Simulation summary

crystal	space group	system	functional	remark	E_form [eV]
L12 PtNi3	Pm-3m	neutral Ni vacancy, 32-atom cell, Ni-rich	r2SCAN	doubtful: it includes the strain energy of another functional's geometry	1.44